DFT results

Crystal, Space group, Case, lab value, Functional, Result
Zr2Sn2S7Se, P3m1, -, -, PET-OMat-S+D3(BJ) (machine-learned potential), volume 22.7 Å³/atom
CdHgZn2S4, Cm, "biaxial ε∥ = -1%, (100) plane", -, DFT (PBE), hole mass (harmonic mean over directions) 0.294 m_e
TiMo, R-3m, P = 1.5 GPa, -, revTPSS, density of states within about 0.2 eV of the Fermi level 1.223 states/eV per atom; mean Fermi velocity 4.164 10⁵ m/s
Fe5Pt2Ni4Ag, Pmm2, -, -, MACE-MPA-0 (machine-learned potential), volume 12.9 Å³/atom
Cd3SSe2, I-4m2, -, -, Stillinger-Weber (force field), elastic constant C44 38.97 GPa; Poisson's ratio (Hill average) 0.246; longitudinal speed of sound in a polycrystal 4.313 km/s; transverse speed of sound in a polycrystal 2.504 km/s; elastic Debye temperature 276.7 K
Sc2O3, P-3m1, -, Sc2O3 (Ia-3): electronic permittivity 4 (from n squared), DFT (PBE), lowest optical phonon at the zone centre (negative if imaginary) 176.9 cm⁻¹; mean electronic relative permittivity 5.152
BC8 Sn, -, -, -, DFT (PBEsol), density of states within about 0.2 eV of the Fermi level 0.295 states/eV per atom
CoIrAl2, P4/mmm, -, -, DFT-LDA, magnetic moment 0.00 μB/atom